First-principles data

Formula	Case	Functional	Remark	Quadrupole coupling C_Q of ¹⁷O [MHz]
amorphous InGaZnO<sub>4</sub> generated with a cooling rate of 270 K/ps	O atom (bonded to 1 Ga and 3 Zn at 1.88 to 2.11 Å), quenched structure 8, no defects	HSE06 on r²SCAN geometries	such values missed their lab check; a learned potential made the glass	-1.70